Computed values

At the r2SCAN+U level, triclinic Fe₉Ti₃O₁₆ (P1̄) shows a shear modulus of 55 GPa and a Young's modulus of 150 GPa.
According to DFT (r2SCAN), a (011̄5)-oriented surface of rhombohedral Na₃PdIn₃O₈ (R3̄m) (remark: may be polar) has a surface energy of 1.04 J/m2.
At the DFT (r2SCAN) level, a (010)-oriented surface of monoclinic Ag₂MgGeO₄ (Pc) shows an ionization energy of 5.39 eV.
According to r2SCAN+U, the (0001) surface of MgNi4O8 (R-3m) has an ionization energy of 3.96 eV.